DFT results

## manganese(II) selenate (MnSeO₄) (space group Cmcm), magnetic moments reversed on every other (001) plane
WC results
largest spin moment on one atom: 4.337 μB
expt.: MnSeO4 (α, NiSO4 type, Cmcm): ordered moment = 4.76 μB (for Mn, 5 K, neutron diffraction)

## SiV2MoO10, sheet, +0.75% uniaxial strain in its plane, at right angles to a shortest lattice vector
LDA results
electron affinity: 6.62 eV

## WMoSe4 (space group P-6m2), +2% biaxial strain in the (0001) plane, other dimensions held
PBE+D3(BJ) results
remark: doubtful
mean electron effective mass: 0.57 m_e

## WMoSe₃Te, sheet, uniaxially strained by -1.5% along a shortest lattice vector
PBEsol results
remark: doubtful
ionization energy: 5.30 eV